| compound | symmetry | system | functional | remark | result |
|---|---|---|---|---|---|
| ferroelectric LiNbO3 | R3c | Ni on Nb's site | G₀W₀@r2SCAN + r2SCAN relaxation energies | less sure for a partly filled d or f shell; the host's gap is unsure; not converged with the cell's size; not checked against measurements | (+/2+) level relative to the valence band maximum 1.27 eV; (−/+) level relative to the valence band maximum 1.52 eV |
| C substituting for O, with extra H, close to the interface of amorphous Al2O3 with bixbyite-type In2O3(001) | - | at a depth of 0.4 Å in amorphous Al2O3 from interface 1 | HSE06 | one site in one model; the defect moves or rebonds away from this site; this method missed its lab check | C-13 Fermi contact hyperfine constant A_iso of the most spin-polarized atom, charge state +4 267.8 MHz |
| Mo3Si (trimolybdenum silicide) | Pm-3n, cubic | vacancy-assisted Zr migration, on the Mo sublattice, in a pair with one Mo vacancy | optB86b-vdW on r2SCAN geometries | not checked against measurements; activation energies built on it missed their lab check | Em (3D) 3.45 eV; maximum saddle-point energy of the dopant-moving jumps, with the lowest dopant–vacancy pair as zero 3.38 eV |
| gas-phase dissociation Sb(SiMe3)Cl2 → Sb(SiMe3)Cl + Cl | - | - | B2GP-PLYP-D3(BJ)//ωB97X-D3(BJ) | not checked against measurements | bond dissociation energy D_0 3.32 eV |
| HfO2 (hafnium dioxide) | Pca2_1, orthorhombic | Al-for-Hf substitution paired with a Ti-for-Hf substitution, ground-state structure at each charge state q | r²SCAN | the pair may not be bound; not checked against measurements | (3−/2−) level relative to the valence band maximum 4.46 eV; pressure dependence of the (-2/-3) level above EV, d(ET − EV)/dP 20 meV/GPa; d[EC − ε(-2/-3)]/dP -9 meV/GPa |
| AlCTi2 | P6_3/mmc, hexagonal | Fe interstitial | RPBE on r2SCAN geometries | - | Fe site moment, m(Fe) 1.72 μ_B |
| wurtzite Al0.67Sc0.33N with Y on 16.7% of the cation sites | - | (0001) film at -3% biaxial strain, one quasi-random Al24Sc16Y8N48 cell, uniform polarization reversal through the layered hexagonal structure | PBEsol | the same calculation in r2SCAN+rVV10 missed its lab check; real films switch at far lower fields | Ec (intrinsic, max. path slope, forward) 42.4 MV/cm; ideal coercive field from the steepest point of the switching energy profile, backward 42.3 MV/cm |
| freestanding Hf0.5Zr0.5O2 membrane with (101) faces and 8 cation layers, derived from the polar oIII polymorph (Pca2_1) | - | [001] polar axis, Hf and Zr on alternating atomic planes, HCl adsorbed on both surfaces at 3 per 37 Å² each | LDA on r2SCAN+rVV10 geometries | not checked against measurements | energy of the parent bulk crystal relative to the bulk monoclinic (P21/c) phase 43.3 meV per cation |
| hydroxylated Al2O3(0001) of the α phase, with 15.3 bridging OH groups per nm² | - | reaction O-Si(OEt)3* + H2O → O-Si(OH)(OEt)2* + EtOH (co-reactant's ligand exchange; following O-H* + Si(OEt)4 → O-Si(OEt)3* + EtOH; the grafted Si is bonded to one O of the surface), 1.37 nm² surface cell | HSE06-D3(BJ)//r2SCAN+rVV10 | - | calculated energy gap of the unreacted thin slab including surface states 5.47 eV; highest occupied level of the slab relative to the vacuum level before the reaction -6.05 eV; slab ε_LUMO referenced to the vacuum level (before reaction) -0.58 eV; calculated HOMO–LUMO gap of the thin slab at the TS (including surface states) 5.77 eV; calculated electronic gap of the thin slab model with its surface states following the reaction and release of any volatile product 5.63 eV; slab HOMO energy vs. vacuum after reaction (any gas-phase product removed) -6.33 eV |
| Ru2Al3 | I4/mmm | Pd migration by the vacancy mechanism, starting from Pd on Al's site and a vacancy of Al, whose lowest pair has Pd moved to Ru's site | PBEsol on r2SCAN geometries | not checked against measurements; the host rearranges differently round the pair and the lone vacancy | binding energy of the solute–vacancy pair (positive values mean binding) 0.54 eV |
| clean (001) face of TiSi2 in the C54 structure | - | Cl atom (bonded to Mo) of intact adsorbed MoOCl4, 0.64 nm⁻² coverage | r2SCAN ΔSCF on r2SCAN+rVV10 geometries | not checked against measurements; the thin slab distorts; the surface is metastable, as it has a lower form; partly dissociated, with a bond stretched by over 18%; at best metastable, as a reacted form is lower; a charge-transfer final state, so the main line may lie higher | ΔBE(Cl 2p3/2) vs. Cl bonded to Mo in MoOCl4(g) (adsorbate-free surface work function Φ added) -5.06 eV; electronic relaxation part of the work-function-corrected chlorine 2p3/2 XPS shift vs. Cl attached to Mo in MoOCl4 vapour (Φ of the adsorbate-free surface added) -1.78 eV |
| uncoated TiC(100) substrate | - | ordered monolayer of the thiol C4H10S (R-SH → RS* + ½ H2, R = butyl) | rev-vdW-DF2 | this kind of calculation missed its lab check | packing density with the lowest energy per molecule among 3.57, 4.29 and 5.36 3.57 molecules/nm² |
| HCOOH* → COOH* + H* on Ru(10-15) precovered with 1.2 dmbd nm⁻² | - | 1.69 nm² cell, dmbd: 2,3-dimethylbutadiene | harmonic transition-state theory on rev-vdW-DF2 | this method missed its lab check on clean surfaces' barriers; any barrier to entering the layer is left out | decadic logarithm of the reactive sticking coefficient at 300 °C in the absence of blocking by the layer 0.0 |
| monoclinic ZrO2 | P21/c | Ca on Zr's site next to a vacancy of O, charge +1, spin 1/2, on the O site with 3 Zr at a mean 2.09 Å, about C1 symmetry, nucleus: Zr with 7 O at 2.03 to 2.27 Å, 2.15 Å from the atom with the most spin | HSE06 | this charge is never the stable one; the isotropic part lacks core polarization | anisotropic component (A∥ − A_iso)/2 of the ⁹¹Zr hyperfine tensor 0.40 MHz |
| hydroxyl-covered hexagonal La2O3(0001) bearing 10.0 OH groups per square nanometer | - | surface O atom (bonded to H and 3 La, and to Al of the adsorbate; 0.1 Å above the adsorbate-free surface's top heavy atom) beside the adsorbed product of the step O-H* + O-AlMeCl* → (O)2AlCl* + CH4 (earlier: AlMe2Cl monomer binds at O-H and loses Me as CH4), 0.83 nm⁻² coverage | r2SCAN on r2SCAN+rVV10 geometries | one of several forms of this termination; the surface is metastable, as it has a lower form; the product may have lower forms | initial-state Bader charge of O (no core hole) -1.44 e |
| SiH4(ads) → SiH3(ads) + H(ads) on Me-amd-precovered (2.5 nm⁻²) Rh(111) | - | 1.57 nm² cell, Me-amd: N,N'-dimethylacetamidinate | harmonic transition-state theory on RPBE//rev-vdW-DF2 | it may split as it lands; the path may rise further; only an estimate, as no saddle converged | log10(k1/s⁻¹), forward step, T = 200 °C 5.7; log10(k1/s⁻¹), forward step, T = 300 °C 6.7; log10(k1/s⁻¹), forward step, T = 400 °C 7.4 |